Calculated properties

Task: estimate the r2SCAN result for TaRhCo₄ (F4̄3m, No. 216).
Answer: lowest q = 0 optical phonon frequency ν_opt (minus sign if imaginary) 110.0 1/cm

Q: What does r2SCAN give for LiScSn₂O₆ (R3, No. 146) (+2.4% strain applied along the [0001] axis)?
A: The lowest q = 0 optical phonon frequency ν_opt (minus sign if imaginary) is 162.2 1/cm.

Q: What does r2SCAN give for MgPt₅ (Cmmm, No. 65)?
A: The lowest q = 0 optical phonon frequency ν_opt (minus sign if imaginary) is 90.15 1/cm.

Task: estimate the PBEsol result for Au₅Pt₃ (P4/mmm, No. 123).
Answer: lowest q = 0 optical phonon frequency ν_opt (minus sign if imaginary) 31.85 1/cm

Q: What does r2SCAN give for V2NbFe (Fm-3m)?
A: The lowest q = 0 optical phonon frequency ν_opt (minus sign if imaginary) is 239.5 1/cm.

Task: estimate the PET-MAD-S 1.6 (machine-learned potential) result for CuAgGeS₂Te (Cm, No. 8) ((010) biaxial strain, ε_∥ = +3%, ε_⊥ = 0).
Answer: lowest q = 0 optical phonon frequency ν_opt (minus sign if imaginary) 42.65 1/cm

Q: What does optB88-vdW give for ordered Ga₀.₅Al₀.₅Bi (I4̄2d, No. 122)?
A: The lowest q = 0 optical phonon frequency ν_opt (minus sign if imaginary) is 42.65 1/cm.

Q: What does PET-MAD-S 1.6 (machine-learned potential) give for WP₂ (C2/m, No. 12) (-1.5% strain applied along the [100] axis)?
A: The lowest q = 0 optical phonon frequency ν_opt (minus sign if imaginary) is 124.9 1/cm.

Task: estimate the r2SCAN+D3(BJ)-ATM result for YNaO2 (C2/m).
Answer: lowest q = 0 optical phonon frequency ν_opt (minus sign if imaginary) 141.1 1/cm, average electronic part of the relative permittivity 3.356 and n_avg (long-wavelength limit, mean over directions) 1.832

Q: What does PBEsol give for CaO₂ (Cmcm, No. 63) (under biaxial strain of +3% in the (001) plane)?
A: The lowest q = 0 optical phonon frequency ν_opt (minus sign if imaginary) is 57.24 1/cm.

Task: estimate the PBEsol result for FeGe2 (I4/mcm) (at 3 GPa).
Answer: lowest q = 0 optical phonon frequency ν_opt (minus sign if imaginary) 148.8 1/cm

Task: estimate the HSE06 result for MoSiGe (P3212).
Answer: lowest q = 0 optical phonon frequency ν_opt (minus sign if imaginary) 158.1 1/cm

Q: What does r2SCAN give for RbCoSe₂ (I4̄m2, No. 119)?
A: The lowest q = 0 optical phonon frequency ν_opt (minus sign if imaginary) is 82.14 1/cm.

Q: What does optPBE-vdW give for Hg₃ZnSe₂Te₂ (R3m, No. 160)?
A: The lowest q = 0 optical phonon frequency ν_opt (minus sign if imaginary) is 16.28 1/cm.

Task: estimate the PBEsol result for LaScGa₄ (P6/mmm, No. 191).
Answer: lowest q = 0 optical phonon frequency ν_opt (minus sign if imaginary) 52.14 1/cm

Q: What does PET-OMat-S (machine-learned potential) give for WRu2In (P4/mmm)?
A: The lowest q = 0 optical phonon frequency ν_opt (minus sign if imaginary) is 85.91 1/cm.